Computed values

With r2SCAN+rVV10, we obtain for the reaction CH3* + H* → CH4(g) (recombinative desorption) at two bonded surface atoms (Ga-CH3 and As-H) on otherwise bare GaAs(110) with its in-plane lattice constants changed by −1.5% (in-plane supercell area 1.31 nm²) a net charge of the reacting As atom from Bader analysis of the transition state of -0.56 e, a net charge of the reacting Ga atom from Bader analysis of the transition state of 0.87 e, a net charge of the reacting H atom from Bader analysis of the transition state of 0.00 e and a net charge of the reacting C atom from Bader analysis of the transition state of -0.40 e. Calculations on the etch step *Ga + *AsH2 + HF(g) → *Ga-F + AsH3(g) (HF turning AsH2 into AsH3, with its F going to Ga; once the site has reacted with 2 HF) on adsorbate-free In0.5Ga0.5As(110) (A_cell = 1.46 nm²) with r2SCAN+rVV10 (remark: the alloy is an ordered stand-in; the saddle covers only a later part of the step; charges from the smooth valence density) yield a Bader charge QB (reacting As, TS) of 0.27 e, a Bader charge QB (reacting In, TS) of 0.95 e, a Bader charge QB (reacting Ga, TS) of 1.20 e, a Bader charge QB (reacting F, TS) of -0.73 e and a Bader charge QB (reacting H, TS) of 0.43 e.